DFT results

1. GaAl7N8 in Cm, Ca on Ga's site, an ordered alloy, with the pure elements as reservoirs: r2SCAN with HSE06 band edges (remark: not converged with the cell's size; not checked against measurements) defect formation energy with E$_{F}$ halfway between the VBM and CBM 1.38 eV, equilibrium charge state for a mid-gap Fermi level -1 e
2. MgZnO2 in Pmc21, Pb on Zn's site, an ordered alloy, with the pure elements as reservoirs: r2SCAN with HSE06 band edges (remark: not checked against measurements) defect formation energy with E$_{F}$ halfway between the VBM and CBM 2.17 eV, equilibrium charge state for a mid-gap Fermi level 1 e
3. ferroelectric lithium tantalate in R3c, interstitial Fe (Fe$_\text{i}$), Δμ$_{i}$ = 0 for all elements, relative to the elemental phases: DFT-HSE06 (remark: a lower state may be missing; the guest may have taken a host atom's site; a hybrid suits this metal reservoir poorly; not checked against measurements) defect formation energy with E$_{F}$ halfway between the VBM and CBM -1.51 eV, equilibrium charge state for a mid-gap Fermi level 3 e, formation energy in the +5 charge state with the Fermi level at the valence band maximum -11.25 eV, formation energy in the +3 charge state with the Fermi level at the valence band maximum -9.65 eV, formation energy in the +2 charge state with the Fermi level at the valence band maximum -6.58 eV, formation energy in the +1 charge state with the Fermi level at the valence band maximum -1.61 eV
4. BiSbTe$_{3}$ in P2/m, substitutional Cd impurity at the Bi site (CdBi), ordered alloy, chemical potentials referenced to the elemental phases: r2SCAN+rVV10 with HSE06 band edges (remark: an unsure finite-size correction; not checked against measurements) defect formation energy with E$_{F}$ halfway between the VBM and CBM -0.29 eV, equilibrium charge state for a mid-gap Fermi level -1 e
5. Ga3AlP4 in P-43m, Ba on Al's site, an ordered alloy, with the pure elements as reservoirs: rev-vdW-DF2 with HSE06 band edges (remark: not converged with the cell's size; not checked against measurements) defect formation energy with E$_{F}$ halfway between the VBM and CBM 2.76 eV, equilibrium charge state for a mid-gap Fermi level -1 e
6. indium antimonide, substitutional Sr impurity at the In site (SrIn), Δμ$_{i}$ = 0 for all elements, relative to the elemental phases: DFT-HSE06 (remark: an unsure finite-size correction; not checked against measurements) defect formation energy with E$_{F}$ halfway between the VBM and CBM 0.41 eV, equilibrium charge state for a mid-gap Fermi level -1 e, formation energy in the 0 charge state with the Fermi level at the valence band maximum 0.44 eV, formation energy in the -1 charge state with the Fermi level at the valence band maximum 0.59 eV
7. C-type dysprosium oxide, substitutional Be impurity at the Dy site (BeDy), Wyckoff 8a site with 6 O neighbours, mean distance 2.28 Å, chemical potentials set to the elemental phases: DFT-HSE06 (remark: the guest's 4f shell is frozen; not checked against measurements) defect formation energy with E$_{F}$ halfway between the VBM and CBM 5.16 eV, equilibrium charge state for a mid-gap Fermi level -1 e, formation energy in the -1 charge state with the Fermi level at the valence band maximum 7.89 eV
8. rhombohedral barium titanate, interstitial Ag (Ag$_\text{i}$), Δμ$_{i}$ = 0 for all elements, relative to the elemental phases: r2SCAN with HSE06 band edges (remark: a lower state may be missing; not checked against measurements) defect formation energy with E$_{F}$ halfway between the VBM and CBM 5.39 eV, equilibrium charge state for a mid-gap Fermi level 2 e
9. ceria (CeO$_{2}$), interstitial B (B$_\text{i}$), Δμ$_{i}$ = 0 for all elements, relative to the elemental phases: DFT-HSE06 (remark: a lower state may be missing; not checked against measurements) defect formation energy with E$_{F}$ halfway between the VBM and CBM -3.02 eV, equilibrium charge state for a mid-gap Fermi level 3 e, formation energy in the +3 charge state with the Fermi level at the valence band maximum -8.46 eV, formation energy in the +2 charge state with the Fermi level at the valence band maximum -5.81 eV, formation energy in the +1 charge state with the Fermi level at the valence band maximum -2.83 eV
10. stibnite antimony trisulfide in Pnma, substitutional C impurity at the S site (CS), Wyckoff 4c, CN = 3 (Sb), d$_{avg}$ = 2.72 Å, μ$_{i}$ = μ$_{i}$(elemental phase): DFT-HSE06 (remark: not checked against measurements) defect formation energy with E$_{F}$ halfway between the VBM and CBM 3.87 eV, equilibrium charge state for a mid-gap Fermi level 2 e, formation energy in the +2 charge state with the Fermi level at the valence band maximum 2.03 eV, formation energy in the 0 charge state with the Fermi level at the valence band maximum 3.89 eV, formation energy in the -2 charge state with the Fermi level at the valence band maximum 5.84 eV
11. ordered Sc$_{0.125}$Al$_{0.875}$N in Cm, substitutional Br impurity at the N site (BrN), ordered alloy, Wyckoff position 2a, coordinated by 4 Al at an average distance of 1.94 Å, chemical potentials referenced to the elemental phases: r2SCAN with HSE06 band edges (remark: not converged with the cell's size; not checked against measurements) defect formation energy with E$_{F}$ halfway between the VBM and CBM 3.48 eV, equilibrium charge state for a mid-gap Fermi level 2 e
12. ordered In$_{0.25}$Al$_{0.75}$P in P-43m, substitutional La impurity at the Al site (LaAl), ordered alloy, chemical potentials referenced to the elemental phases: r2SCAN with HSE06 band edges (remark: not converged with the cell's size; not checked against measurements) defect formation energy with E$_{F}$ halfway between the VBM and CBM 0.24 eV, equilibrium charge state for a mid-gap Fermi level 0.00 e
13. alpha-AlF3 in R-3c, Ca on Al's site, with the pure elements as reservoirs: DFT-HSE06 (remark: not checked against measurements) defect formation energy with E$_{F}$ halfway between the VBM and CBM 2.02 eV, equilibrium charge state for a mid-gap Fermi level -1 e, formation energy in the +1 charge state with the Fermi level at the valence band maximum 5.26 eV, formation energy in the 0 charge state with the Fermi level at the valence band maximum 6.05 eV, formation energy in the -1 charge state with the Fermi level at the valence band maximum 7.30 eV
14. ordered PbZr$_{0.5}$Ti$_{0.5}$O$_{3}$ in R3m, substitutional Fe impurity at the Pb site (FePb), Wyckoff site 3a, coordination number 9 with O ligands, mean distance 2.77 Å, optimal growth conditions for this dopant, elemental-referenced chemical potentials -0.53 eV (Fe) and 0 eV (Pb): r2SCAN with HSE06 band edges (remark: a lower state may be missing; not checked against measurements) defect formation energy with E$_{F}$ halfway between the VBM and CBM 1.27 eV
15. ordered Mg$_{0.25}$Zn$_{0.75}$Se in P-43m, substitutional Co impurity at the Zn site (CoZn), ordered alloy, chemical potentials referenced to the elemental phases: DFT-HSE06 (remark: a hybrid suits this metal reservoir poorly; not checked against measurements) defect formation energy with E$_{F}$ halfway between the VBM and CBM 0.22 eV, equilibrium charge state for a mid-gap Fermi level 0.00 e, formation energy in the 0 charge state with the Fermi level at the valence band maximum 0.22 eV
16. alpha-gallium oxide, interstitial Mn (Mn$_\text{i}$), Δμ$_{i}$ = 0 for all elements, relative to the elemental phases: DFT-HSE06 (remark: a lower state may be missing; a hybrid suits this metal reservoir poorly; not checked against measurements) defect formation energy with E$_{F}$ halfway between the VBM and CBM -0.36 eV, equilibrium charge state for a mid-gap Fermi level 3 e, formation energy in the +4 charge state with the Fermi level at the valence band maximum -9.05 eV, formation energy in the +3 charge state with the Fermi level at the valence band maximum -7.32 eV, formation energy in the +2 charge state with the Fermi level at the valence band maximum -4.63 eV, formation energy in the +1 charge state with the Fermi level at the valence band maximum -0.39 eV
17. ordered Hf$_{0.5}$Zr$_{0.5}$O$_{2}$ in P-1, substitutional Rh impurity at the Zr site (RhZr), ordered alloy, chemical potentials referenced to the elemental phases: r2SCAN with HSE06 band edges (remark: not checked against measurements) defect formation energy with E$_{F}$ halfway between the VBM and CBM 9.42 eV, equilibrium charge state for a mid-gap Fermi level -1 e
18. ferroelectric lithium niobate in R3c, substitutional Pt impurity at the Nb site (PtNb), Δμ$_{i}$ = 0 for all elements, relative to the elemental phases: rev-vdW-DF2 with HSE06 band edges (remark: not checked against measurements) defect formation energy with E$_{F}$ halfway between the VBM and CBM 8.68 eV, equilibrium charge state for a mid-gap Fermi level -1 e
19. zirconium silicate in I4$_{1}$/amd, substitutional Cu impurity at the Si site (CuSi), Δμ$_{i}$ = 0 for all elements, relative to the elemental phases: rev-vdW-DF2 with HSE06 band edges (remark: not checked against measurements) defect formation energy with E$_{F}$ halfway between the VBM and CBM 8.41 eV, equilibrium charge state for a mid-gap Fermi level -2 e
20. wurtzite cadmium selenide, interstitial Li (Li$_\text{i}$), Δμ$_{i}$ = 0 for all elements, relative to the elemental phases: DFT-HSE06 (remark: a lower state may be missing; not checked against measurements) defect formation energy with E$_{F}$ halfway between the VBM and CBM -1.45 eV, equilibrium charge state for a mid-gap Fermi level 1 e, formation energy in the +1 charge state with the Fermi level at the valence band maximum -2.24 eV
21. Al$_{7}$BN$_{8}$ in Cm, substitutional Ce impurity at the Al site (CeAl), ordered alloy, Wyckoff 4b, NN: 4 N, d$_{avg}$ = 1.90 Å, Δμ$_{i}$ = 0 vs. pure elements: r2SCAN with HSE06 band edges (remark: not converged with the cell's size; not checked against measurements) defect formation energy with E$_{F}$ halfway between the VBM and CBM 2.18 eV, equilibrium charge state for a mid-gap Fermi level 1 e
22. YAl$_{3}$N$_{4}$ in Cm, substitutional Sc impurity at the Al site (ScAl), ordered alloy, Wyckoff position 2a, coordinated by 4 N at an average distance of 1.95 Å, chemical potentials referenced to the elemental phases: rev-vdW-DF2 with HSE06 band edges (remark: not checked against measurements) defect formation energy with E$_{F}$ halfway between the VBM and CBM -0.84 eV, equilibrium charge state for a mid-gap Fermi level 0.00 e
23. cubic lanthanum oxide in Ia-3, substitutional Cl impurity at the O site (ClO), Δμ$_{i}$ = 0 for all elements, relative to the elemental phases: r2SCAN with HSE06 band edges (remark: not converged with the cell's size; not checked against measurements) defect formation energy with E$_{F}$ halfway between the VBM and CBM 1.62 eV, equilibrium charge state for a mid-gap Fermi level 1 e
24. ordered Ga$_{0.25}$Al$_{0.75}$P in P-43m, interstitial K (K$_\text{i}$), ordered alloy, chemical potentials referenced to the elemental phases: r2SCAN with HSE06 band edges (remark: a lower state may be missing; not checked against measurements) defect formation energy with E$_{F}$ halfway between the VBM and CBM 3.42 eV, equilibrium charge state for a mid-gap Fermi level 1 e